Relaxed structures from a DFT study of SiH3SiH2SiH2 adsorbed on Si-terminated IrSi(011) (axes b < a < c) precovered with 7.6 Si per nm²

They can include metastable forms and reference structures, such as a clean host or a free molecule. Learned potentials proposed many of the starting structures, and made any amorphous part.

A slab (H7Ir48Si63), relaxed in rev-vdW-DF2 with the first 48 atoms held:
118
Lattice="13.176 0 0 -5.5698 11.9409 0 0 0 27.5" pbc="T T F"
Si 6.923 2.416 6
Si -0.296 2.818 6
Si 2.237 5.401 6
Si 8.194 5.803 6
Si -2.449 8.386 6
Si 3.507 8.788 6
Si 6.04 11.371 6
Si -1.179 11.774 6
Ir 0.398 0.6 6.788
Ir 4.62 2.107 6.788
Ir 8.888 3.585 6.788
Ir -0.066 5.092 6.788
Ir 4.201 6.571 6.788
Ir 8.423 8.078 6.788
Ir -0.485 9.556 6.788
Ir 3.737 11.063 6.788
Ir 6.696 0.194 7.05
Ir 10.963 1.672 7.05
Ir 2.009 3.179 7.05
Ir 6.277 4.657 7.05
Ir -2.677 6.164 7.05
Ir 1.59 7.643 7.05
Ir 5.812 9.15 7.05
Ir -3.096 10.628 7.05
Si 2.703 0.961 7.837
Si 8.66 1.364 7.837
Si 11.193 3.947 7.837
Si 3.973 4.349 7.837
Si 6.506 6.932 7.837
Si -0.713 7.334 7.837
Si 1.82 9.917 7.837
Si 7.777 10.319 7.837
Si 12.434 0.724 8.916
Si 5.215 1.126 8.916
Si 7.747 3.709 8.916
Si 0.528 4.111 8.916
Si 3.061 6.694 8.916
Si 9.018 7.096 8.916
Si -1.625 9.68 8.916
Si 4.331 10.082 8.916
Ir 10.131 0.415 9.704
Ir 1.222 1.894 9.704
Ir 5.444 3.401 9.704
Ir 9.712 4.879 9.704
Ir 0.758 6.386 9.704
Ir 5.025 7.864 9.704
Ir -3.929 9.371 9.704
Ir 0.339 10.849 9.704
Ir 6.651 10.476 9.942
Ir 3.314 0.003 10.024
Ir 7.532 1.517 9.959
Ir -1.381 2.983 10.028
Ir 2.852 4.503 9.967
Ir 7.105 5.965 10.031
Ir -1.838 7.484 9.951
Ir 2.423 8.959 10.037
Si 3.519 2.299 10.738
Si 9.51 2.644 10.726
Si -1.167 5.281 10.729
Si 4.828 5.629 10.749
Si 7.334 8.263 10.72
Si 0.136 8.619 10.725
Si 2.635 11.254 10.744
Si -4.534 11.598 10.696
Si 0.067 2.003 11.798
Si 6.028 2.51 11.842
Si 8.535 4.986 11.812
Si 1.35 5.455 11.815
Si 3.879 7.976 11.829
Si -3.336 8.447 11.827
Si -0.805 10.962 11.817
Si 5.134 11.446 11.824
Ir -2.637 6.198 12.543
Ir 5.877 9.203 12.486
Ir 6.744 0.246 12.575
Ir 2.054 3.24 12.59
Ir 8.308 2.738 12.829
Ir 1.583 7.669 12.802
Ir -1.049 8.69 12.844
Ir -3.073 10.655 12.847
Ir 7.439 11.684 12.77
Ir 4.089 1.238 12.886
Ir 10.964 1.698 12.866
Ir -0.609 4.196 12.877
Ir 6.27 4.699 12.924
Ir 3.648 5.755 12.87
Ir 7.882 7.189 12.883
Ir 3.21 10.18 12.892
Si 1.773 0.974 13.56
Si 10.259 3.989 13.589
Si 0.902 9.955 13.603
Si 9.095 0.464 13.743
Si 4.375 3.471 13.725
Si 5.569 7.036 13.678
Si 8.22 9.423 13.702
Si -0.274 6.407 13.768
Si 0.619 3.022 14.636
Si 9.195 6.124 14.64
Si 4.621 9.162 14.625
Si 5.4 0.168 14.655
Si 12.223 0.986 14.775
Si 7.517 3.976 14.837
Si 2.361 6.63 14.765
Si -1.865 9.97 14.812
Si 6.593 10.456 14.944
Si 7.443 1.448 15.012
Si 2.611 4.251 15.033
Si -1.958 7.431 14.981
H 5.344 5.554 16.247
H 7.715 7.85 16.803
Si 2.887 7.422 16.909
H 2.875 8.909 17.082
Si 4.946 6.393 17.428
H 1.817 6.852 17.798
Si 6.732 7.847 17.93
H 6.257 9.244 18.162
H 4.733 5.453 18.577
H 7.425 7.37 19.166

A slab (H7Ir48Si63), relaxed in rev-vdW-DF2 with the first 48 atoms held:
118
Lattice="13.176 0 0 -5.5698 11.9409 0 0 0 27.5" pbc="T T F"
Si 6.923 2.416 6
Si -0.296 2.818 6
Si 2.237 5.401 6
Si 8.194 5.803 6
Si -2.449 8.386 6
Si 3.507 8.788 6
Si 6.04 11.371 6
Si -1.179 11.774 6
Ir 0.398 0.6 6.788
Ir 4.62 2.107 6.788
Ir 8.888 3.585 6.788
Ir -0.066 5.092 6.788
Ir 4.201 6.571 6.788
Ir 8.423 8.078 6.788
Ir -0.485 9.556 6.788
Ir 3.737 11.063 6.788
Ir 6.696 0.194 7.05
Ir 10.963 1.672 7.05
Ir 2.009 3.179 7.05
Ir 6.277 4.657 7.05
Ir -2.677 6.164 7.05
Ir 1.59 7.643 7.05
Ir 5.812 9.15 7.05
Ir -3.096 10.628 7.05
Si 2.703 0.961 7.837
Si 8.66 1.364 7.837
Si 11.193 3.947 7.837
Si 3.973 4.349 7.837
Si 6.506 6.932 7.837
Si -0.713 7.334 7.837
Si 1.82 9.917 7.837
Si 7.777 10.319 7.837
Si 12.434 0.724 8.916
Si 5.215 1.126 8.916
Si 7.747 3.709 8.916
Si 0.528 4.111 8.916
Si 3.061 6.694 8.916
Si 9.018 7.096 8.916
Si -1.625 9.68 8.916
Si 4.331 10.082 8.916
Ir 10.131 0.415 9.704
Ir 1.222 1.894 9.704
Ir 5.444 3.401 9.704
Ir 9.712 4.879 9.704
Ir 0.758 6.386 9.704
Ir 5.025 7.864 9.704
Ir -3.929 9.371 9.704
Ir 0.339 10.849 9.704
Ir 6.652 10.476 9.942
Ir 3.314 0.003 10.024
Ir 7.532 1.517 9.959
Ir -1.381 2.983 10.028
Ir 2.852 4.503 9.967
Ir 7.106 5.965 10.031
Ir -1.838 7.484 9.951
Ir 2.423 8.959 10.037
Si 3.519 2.299 10.739
Si 9.51 2.644 10.726
Si -1.167 5.281 10.729
Si 4.828 5.629 10.75
Si 7.334 8.263 10.72
Si 0.136 8.619 10.726
Si 2.635 11.254 10.744
Si -4.534 11.598 10.696
Si 0.068 2.003 11.799
Si 6.029 2.51 11.842
Si 8.536 4.987 11.813
Si 1.35 5.456 11.815
Si 3.879 7.976 11.829
Si -3.336 8.448 11.828
Si -0.805 10.962 11.817
Si 5.134 11.446 11.824
Ir -2.637 6.199 12.544
Ir 5.877 9.204 12.486
Ir 6.744 0.246 12.574
Ir 2.055 3.241 12.591
Ir 8.309 2.738 12.829
Ir 1.584 7.669 12.803
Ir -1.048 8.69 12.845
Ir -3.073 10.655 12.847
Ir 7.44 11.685 12.771
Ir 4.089 1.238 12.886
Ir 10.965 1.698 12.866
Ir -0.608 4.197 12.877
Ir 6.271 4.7 12.924
Ir 3.648 5.755 12.87
Ir 7.882 7.19 12.883
Ir 3.211 10.181 12.892
Si 1.773 0.975 13.56
Si 10.259 3.99 13.589
Si 0.903 9.956 13.603
Si 9.095 0.464 13.743
Si 4.375 3.472 13.725
Si 5.569 7.036 13.677
Si 8.221 9.424 13.702
Si -0.274 6.407 13.768
Si 0.62 3.024 14.636
Si 9.195 6.125 14.64
Si 4.621 9.163 14.625
Si 5.4 0.169 14.655
Si 12.223 0.987 14.776
Si 7.517 3.976 14.837
Si 2.363 6.632 14.765
Si -1.865 9.97 14.812
Si 6.593 10.456 14.943
Si 7.443 1.448 15.012
Si 2.612 4.253 15.033
Si -1.957 7.432 14.981
H 5.359 5.576 16.238
H 7.734 7.854 16.835
Si 2.889 7.424 16.909
H 2.872 8.911 17.084
Si 4.953 6.403 17.424
H 1.824 6.849 17.8
Si 6.727 7.869 17.941
H 6.245 9.268 18.139
H 4.746 5.454 18.566
H 7.392 7.412 19.199

A slab (H7Ir48Si63), relaxed in rev-vdW-DF2 with the first 48 atoms held:
118
Lattice="13.176 0 0 -5.5698 11.9409 0 0 0 27.5" pbc="T T F"
Si 6.923 2.416 6
Si -0.296 2.818 6
Si 2.237 5.401 6
Si 8.194 5.803 6
Si -2.449 8.386 6
Si 3.507 8.788 6
Si 6.04 11.371 6
Si -1.179 11.774 6
Ir 0.398 0.6 6.788
Ir 4.62 2.107 6.788
Ir 8.888 3.585 6.788
Ir -0.066 5.092 6.788
Ir 4.201 6.571 6.788
Ir 8.423 8.078 6.788
Ir -0.485 9.556 6.788
Ir 3.737 11.063 6.788
Ir 6.696 0.194 7.05
Ir 10.963 1.672 7.05
Ir 2.009 3.179 7.05
Ir 6.277 4.657 7.05
Ir -2.677 6.164 7.05
Ir 1.59 7.643 7.05
Ir 5.812 9.15 7.05
Ir -3.096 10.628 7.05
Si 2.703 0.961 7.837
Si 8.66 1.364 7.837
Si 11.193 3.947 7.837
Si 3.973 4.349 7.837
Si 6.506 6.932 7.837
Si -0.713 7.334 7.837
Si 1.82 9.917 7.837
Si 7.777 10.319 7.837
Si 12.434 0.724 8.916
Si 5.215 1.126 8.916
Si 7.747 3.709 8.916
Si 0.528 4.111 8.916
Si 3.061 6.694 8.916
Si 9.018 7.096 8.916
Si -1.625 9.68 8.916
Si 4.331 10.082 8.916
Ir 10.131 0.415 9.704
Ir 1.222 1.894 9.704
Ir 5.444 3.401 9.704
Ir 9.712 4.879 9.704
Ir 0.758 6.386 9.704
Ir 5.025 7.864 9.704
Ir -3.929 9.371 9.704
Ir 0.339 10.849 9.704
Ir 2.849 4.506 9.941
Ir 7.534 1.513 9.951
Ir -1.378 2.991 10.027
Ir 7.117 5.973 10.021
Ir -1.84 7.488 9.96
Ir 2.423 8.953 10.031
Ir 6.654 10.47 9.96
Ir -2.27 11.935 10.033
Si 3.53 2.293 10.723
Si 9.509 2.649 10.723
Si -1.167 5.282 10.747
Si 4.838 5.627 10.699
Si 7.325 8.267 10.738
Si 0.138 8.613 10.728
Si 2.636 11.253 10.723
Si -4.551 11.599 10.758
Si 0.084 2.01 11.831
Si 6.04 2.475 11.827
Si 8.57 4.995 11.819
Si 1.334 5.478 11.826
Si 3.871 7.968 11.798
Si -3.344 8.486 11.845
Si -0.843 10.956 11.813
Si 5.155 11.417 11.805
Ir 6.735 0.224 12.538
Ir 2.082 3.24 12.492
Ir -2.627 6.218 12.576
Ir 5.864 9.211 12.582
Ir 10.959 1.704 12.747
Ir 6.303 4.683 12.839
Ir 3.641 5.717 12.78
Ir -1.067 8.709 12.83
Ir 4.081 1.219 12.887
Ir 8.334 2.717 12.853
Ir -0.586 4.214 12.897
Ir 7.895 7.213 12.892
Ir 1.591 7.669 12.873
Ir 3.195 10.159 12.862
Ir -3.106 10.676 12.94
Ir 7.448 11.734 12.879
Si 10.285 3.982 13.601
Si 5.582 6.944 13.563
Si 0.89 9.957 13.587
Si 1.762 1.076 13.688
Si 4.421 3.453 13.705
Si -0.275 6.435 13.745
Si 8.172 9.45 13.727
Si 9.125 0.422 13.776
Si 5.386 0.135 14.64
Si 0.815 3.18 14.633
Si 4.42 8.983 14.62
Si 11.632 0.639 14.75
Si 9.203 6.134 14.655
Si 7.501 4.009 14.812
Si 2.844 6.956 14.787
Si -1.863 9.932 14.844
Si 7.4 1.457 14.933
Si 2.788 4.475 14.949
Si -1.93 7.409 15.015
Si 6.399 10.216 15.032
H 3.008 10.525 16.591
H -1.219 3.128 16.822
Si 11.801 1.638 16.866
H 8.745 2.094 17.532
H -0.216 1.038 17.601
Si 9.81 1.172 18.049
Si 3.472 10.895 17.965
H 4.563 9.957 18.366
H 2.326 10.731 18.911
H 10.05 1.524 19.488

A slab (H7Ir48Si63), relaxed in rev-vdW-DF2 with the first 48 atoms held:
118
Lattice="13.176 0 0 -5.5698 11.9409 0 0 0 27.5" pbc="T T F"
Si 6.923 2.416 6
Si -0.296 2.818 6
Si 2.237 5.401 6
Si 8.194 5.803 6
Si -2.449 8.386 6
Si 3.507 8.788 6
Si 6.04 11.371 6
Si -1.179 11.774 6
Ir 0.398 0.6 6.788
Ir 4.62 2.107 6.788
Ir 8.888 3.585 6.788
Ir -0.066 5.092 6.788
Ir 4.201 6.571 6.788
Ir 8.423 8.078 6.788
Ir -0.485 9.556 6.788
Ir 3.737 11.063 6.788
Ir 6.696 0.194 7.05
Ir 10.963 1.672 7.05
Ir 2.009 3.179 7.05
Ir 6.277 4.657 7.05
Ir -2.677 6.164 7.05
Ir 1.59 7.643 7.05
Ir 5.812 9.15 7.05
Ir -3.096 10.628 7.05
Si 2.703 0.961 7.837
Si 8.66 1.364 7.837
Si 11.193 3.947 7.837
Si 3.973 4.349 7.837
Si 6.506 6.932 7.837
Si -0.713 7.334 7.837
Si 1.82 9.917 7.837
Si 7.777 10.319 7.837
Si 12.434 0.724 8.916
Si 5.215 1.126 8.916
Si 7.747 3.709 8.916
Si 0.528 4.111 8.916
Si 3.061 6.694 8.916
Si 9.018 7.096 8.916
Si -1.625 9.68 8.916
Si 4.331 10.082 8.916
Ir 10.131 0.415 9.704
Ir 1.222 1.894 9.704
Ir 5.444 3.401 9.704
Ir 9.712 4.879 9.704
Ir 0.758 6.386 9.704
Ir 5.025 7.864 9.704
Ir -3.929 9.371 9.704
Ir 0.339 10.849 9.704
Ir 7.535 1.521 9.947
Ir 3.311 0.009 10.017
Ir -1.372 2.988 10.02
Ir 2.846 4.501 9.964
Ir 7.11 5.969 10.03
Ir -1.835 7.483 9.962
Ir 2.417 8.952 10.033
Ir 6.652 10.47 9.954
Si 9.527 2.642 10.699
Si -1.164 5.281 10.742
Si 4.825 5.63 10.726
Si 7.321 8.268 10.728
Si 2.645 11.25 10.728
Si -4.548 11.609 10.716
Si 3.518 2.296 10.752
Si 0.136 8.616 10.76
Si 0.083 2.02 11.819
Si 6.023 2.499 11.828
Si 8.562 4.989 11.8
Si 1.345 5.503 11.846
Si 3.851 7.98 11.813
Si -3.331 8.424 11.802
Si -0.793 10.977 11.83
Si 5.158 11.438 11.83
Ir 6.767 0.262 12.51
Ir 5.856 9.185 12.548
Ir 2.058 3.238 12.598
Ir -2.624 6.23 12.597
Ir -3.097 10.66 12.708
Ir 10.999 1.704 12.849
Ir 8.334 2.733 12.778
Ir 3.624 5.726 12.828
Ir 7.454 11.668 12.849
Ir 4.103 1.242 12.906
Ir -0.591 4.239 12.901
Ir 6.285 4.69 12.872
Ir 7.886 7.18 12.87
Ir 1.589 7.698 12.926
Ir -1.034 8.758 12.887
Ir 3.203 10.185 12.889
Si 1.798 0.992 13.583
Si 10.27 3.963 13.567
Si 5.578 6.978 13.586
Si 9.116 0.476 13.711
Si -0.308 6.477 13.728
Si 0.886 10.034 13.685
Si 4.417 3.462 13.752
Si 8.245 9.391 13.769
Si 5.494 0.21 14.649
Si 9.11 6.015 14.635
Si 4.517 9.114 14.646
Si 0.708 3.167 14.667
Si -2.44 9.616 14.739
Si 12.228 1.025 14.804
Si 7.542 3.969 14.78
Si 2.841 6.963 14.832
Si 7.481 1.492 14.959
Si 2.764 4.438 15.032
Si -2.076 7.255 15.037
Si 6.548 10.425 14.98
H 0.573 8.529 16.351
H 2.485 0.196 16.464
H 2.344 10.168 16.676
Si -2.454 10.806 16.771
Si 1.175 9.497 17.325
H -3.427 10.033 17.619
H 5.608 0.509 17.896
Si -0.464 11.046 18.007
H 1.667 8.718 18.503
H -0.795 10.799 19.449

A slab (H7Ir48Si63), relaxed in rev-vdW-DF2 with the first 48 atoms held:
118
Lattice="13.176 0 0 -5.5698 11.9409 0 0 0 27.5" pbc="T T F"
Si 6.923 2.416 6
Si -0.296 2.818 6
Si 2.237 5.401 6
Si 8.194 5.803 6
Si -2.449 8.386 6
Si 3.507 8.788 6
Si 6.04 11.371 6
Si -1.179 11.774 6
Ir 0.398 0.6 6.788
Ir 4.62 2.107 6.788
Ir 8.888 3.585 6.788
Ir -0.066 5.092 6.788
Ir 4.201 6.571 6.788
Ir 8.423 8.078 6.788
Ir -0.485 9.556 6.788
Ir 3.737 11.063 6.788
Ir 6.696 0.194 7.05
Ir 10.963 1.672 7.05
Ir 2.009 3.179 7.05
Ir 6.277 4.657 7.05
Ir -2.677 6.164 7.05
Ir 1.59 7.643 7.05
Ir 5.812 9.15 7.05
Ir -3.096 10.628 7.05
Si 2.703 0.961 7.837
Si 8.66 1.364 7.837
Si 11.193 3.947 7.837
Si 3.973 4.349 7.837
Si 6.506 6.932 7.837
Si -0.713 7.334 7.837
Si 1.82 9.917 7.837
Si 7.777 10.319 7.837
Si 12.434 0.724 8.916
Si 5.215 1.126 8.916
Si 7.747 3.709 8.916
Si 0.528 4.111 8.916
Si 3.061 6.694 8.916
Si 9.018 7.096 8.916
Si -1.625 9.68 8.916
Si 4.331 10.082 8.916
Ir 10.131 0.415 9.704
Ir 1.222 1.894 9.704
Ir 5.444 3.401 9.704
Ir 9.712 4.879 9.704
Ir 0.758 6.386 9.704
Ir 5.025 7.864 9.704
Ir -3.929 9.371 9.704
Ir 0.339 10.849 9.704
Ir 6.651 10.476 9.942
Ir 3.314 0.003 10.024
Ir 7.532 1.517 9.959
Ir -1.381 2.983 10.028
Ir 2.852 4.503 9.967
Ir 7.105 5.965 10.031
Ir -1.838 7.484 9.951
Ir 2.423 8.958 10.038
Si 3.519 2.299 10.738
Si 9.51 2.644 10.726
Si -1.167 5.281 10.729
Si 4.828 5.629 10.75
Si 7.333 8.263 10.72
Si 0.136 8.619 10.725
Si 2.635 11.254 10.744
Si -4.534 11.598 10.696
Si 0.067 2.003 11.798
Si 6.028 2.51 11.842
Si 8.534 4.986 11.812
Si 1.35 5.455 11.815
Si 3.878 7.975 11.829
Si -3.337 8.447 11.827
Si -0.805 10.961 11.817
Si 5.133 11.445 11.824
Ir -2.637 6.197 12.543
Ir 5.876 9.202 12.486
Ir 6.743 0.245 12.575
Ir 2.054 3.24 12.591
Ir 8.308 2.737 12.829
Ir 1.583 7.668 12.805
Ir -1.049 8.689 12.843
Ir -3.074 10.655 12.847
Ir 7.439 11.683 12.77
Ir 4.088 1.237 12.886
Ir 10.964 1.697 12.866
Ir -0.609 4.195 12.877
Ir 6.27 4.699 12.925
Ir 3.647 5.753 12.87
Ir 7.881 7.189 12.882
Ir 3.21 10.179 12.892
Si 1.772 0.974 13.56
Si 10.258 3.989 13.588
Si 0.902 9.954 13.603
Si 9.095 0.463 13.743
Si 4.374 3.47 13.725
Si 5.569 7.035 13.677
Si 8.22 9.422 13.701
Si -0.276 6.406 13.767
Si 0.619 3.023 14.636
Si 9.194 6.124 14.639
Si 4.621 9.162 14.624
Si 5.399 0.168 14.655
Si 12.224 0.985 14.775
Si 7.518 3.975 14.837
Si 2.365 6.631 14.766
Si -1.865 9.969 14.811
Si 6.593 10.456 14.944
Si 7.443 1.447 15.013
Si 2.611 4.251 15.033
Si -1.958 7.431 14.981
H 5.33 5.522 16.262
H 7.697 7.836 16.76
Si 2.892 7.42 16.91
H 2.89 8.907 17.086
Si 4.942 6.377 17.434
H 1.817 6.856 17.798
Si 6.743 7.821 17.911
H 6.277 9.216 18.172
H 4.724 5.454 18.596
H 7.465 7.326 19.123
